Calculated properties

[r2SCAN+rVV10] GdTe2 (100) surface (No. 129), terminated by GdTe2 over GdTe2: tensile surface stress averaged over directions = 0.8 N/m